reconstructed hydroxylated hexagonal La$_{2}$O$_{3}$(0001) with OH groups after adsorption of 3.3 HCl/nm², in-plane supercell area: 1.20 nm2 / r2SCAN+rVV10 (remark: a rebuilt layer, which a real surface needn't reach; from a provisional projection) / mean H-O ICOHP (added H bonded to 1 O) -9.38 eV / mean H-O bond order ICOBI (added H bonded to 1 O) 0.70